Computed values

Calculations on C5H6N4O3 in P21/c with r²SCAN+rVV10 shifted to the HSE06 gap yield an index of refraction for b-polarized light (589 nm) of 1.76, a refractive index at 589 nm nearly normal to the ab plane of 1.90 and a n(589 nm) at 9° from the a axis of 1.93. Calculations on triclinic C13H13BrO4S in P-1 with r²SCAN+rVV10 shifted to the HSE06 gap yield an index of refraction at 50° to the b-axis for a wavelength of 589 nm of 1.61, a refractive index at 589 nm at 31° to the c axis of 1.80 and a n(589 nm) at 24° from the a axis of 1.94. Calculations on Ba3Al2F12 in Pnnm with r²SCAN shifted to the HSE06 gap yield an a-axis refractive index at 589 nm of 1.51, an index of refraction for b-polarized light (589 nm) of 1.50 and a refractive index n in the crystallographic c direction at λ = 589 nm of 1.50. With r²SCAN shifted to the HSE06 gap, we obtain for rhombohedral MgZrO3 in R-3 a refractive index at 589 nm (E ⊥ c) of 1.99 and a refractive index n in the crystallographic c direction at λ = 589 nm of 1.88. Calculations on C11H18Cl2N4OPdS in P-1 with r²SCAN+rVV10 shifted to the HSE06 gap yield a refractive index at 589 nm at 23° to the c axis of 1.65, a n(589 nm) at 36° from the a axis of 1.78 and an index of refraction at 7° to the b-axis for a wavelength of 589 nm of 1.80. Calculations on monoclinic Ba3Cr2O8 in C2 with r²SCAN+U shifted to the HSE06 gap yield a n(589 nm) at 11° from the a axis of 2.12, an index of refraction for b-polarized light (589 nm) of 2.19 and a refractive index at 589 nm at 35° to the c axis of 2.20. Calculations on tetragonal SrLa2PtO5 in P4/mbm with r²SCAN shifted to the HSE06 gap yield a refractive index at 589 nm (E ⊥ c) of 2.25 and a refractive index n in the crystallographic c direction at λ = 589 nm of 2.28. With r²SCAN+rVV10 shifted to the HSE06 gap, we obtain for C4H4Li2O6 in C2221 an a-axis refractive index at 589 nm of 1.60, an index of refraction for b-polarized light (589 nm) of 1.61 and a refractive index n in the crystallographic c direction at λ = 589 nm of 1.52. Calculations on triclinic Rb2AsCl3F2 in P-1 with r²SCAN+rVV10 shifted to the HSE06 gap yield a refractive index at 589 nm nearly normal to the ab plane of 1.80, an index of refraction at 29° to the b-axis for a wavelength of 589 nm of 1.84 and a n(589 nm) at 59° from the a axis of 1.86. With r²SCAN+rVV10 shifted to the HSE06 gap, we obtain for monoclinic Rb2LaYS4 in P2/m a n(589 nm, E ⊥ ab) of 2.15, an index of refraction for b-polarized light (589 nm) of 2.27 and an a-axis refractive index at 589 nm of 2.27. Calculations on orthorhombic TlNbV2O8 in Pnma with r²SCAN shifted to the HSE06 gap yield an a-axis refractive index at 589 nm of 2.27, an index of refraction for b-polarized light (589 nm) of 2.26 and a refractive index n in the crystallographic c direction at λ = 589 nm of 2.30. With r²SCAN shifted to the HSE06 gap + spin-orbit coupling, we obtain for orthorhombic LuPoBr in Pmmn an a-axis refractive index at 589 nm of 3.28, an index of refraction for b-polarized light (589 nm) of 3.82 and a refractive index n in the crystallographic c direction at λ = 589 nm of 2.60.